Calculated properties

| Compound | Case | Theory | Remark | Result |
|---|---|---|---|---|
| substitutional Rh on the Al site at the Σ3 (112)[1-10] symmetric tilt grain boundary of CsCl-type RhAl | one antisite atom per 0.87 nm² | r2SCAN | not checked against measurements | change in interfacial cohesion per antisite atom from the Rice-Wang thermodynamic model (negative = embrittling), antisite atom relaxed to its most stable site on either fracture surface 0.65 eV; change in the ideal work of separation per unit area, antisite at its energetically preferred site on either fracture surface 0.12 J/m2; fracture-surface segregation energy of an antisite atom in RhAl, from a bulk substitutional site to its most stable site on either fracture surface, negative if bound -0.34 eV |
| Si_Ti at the coherent C54-TiSi2(001)/O-terminated SiO2(0001) (α-quartz) interface | one antisite atom per 0.59 nm², matched at 1:1 surface cells, rotated by 0.1°, SiO2 strained by -2.9% and -3.4%, with a the shortest axis and c the longest | r2SCAN | this method missed its lab check; an idealized interface, with no sites tried inside the SiO2; the host has moments that may be an artifact; the conductor would break within itself first; the fracture surfaces are metastable; the bare oxygen-rich face may have a lower form | ΔW_sep per antisite (Rice–Wang), antisite on the TiSi2 fracture surface, negative if embrittling -1.52 eV; change in work of separation normalised per unit area, antisite on the TiSi2 fracture surface -0.41 J/m2 |
| Si substituting for Co at the coincidence interface of Si-terminated CoSi2(111) with Ti(0001) | one antisite atom per 0.86 nm², matched at 7:12 surface cells, rotated by 10.9°, Ti strained by -2.2% and -2.2% | RPBE | the same calculation in r2SCAN missed its lab check; an idealized interface, with no sites tried inside the Ti; the partner has distorted; the fracture surfaces are metastable; the interface was relaxed in a higher electronic state; the conductor would break within itself first | ΔW_sep per antisite (Rice–Wang), antisite on the CoSi2 fracture surface, negative if embrittling -1.03 eV |
| Mo substituting for Si at the coincidence interface of tetragonal MoSi2(110) with Ru(0001) | one antisite atom per 1.24 nm², matched at 7:19 surface cells, rotated by 4.2°, Ru strained by 1.6% and 1.3% | RPBE | the same calculation in r2SCAN missed its lab check; an idealized interface, with no sites tried inside the Ru; the conductor would break within itself first | Rice-Wang change in the work of separation per antisite atom, antisite on the Ru fracture surface (negative if embrittling) 1.30 eV |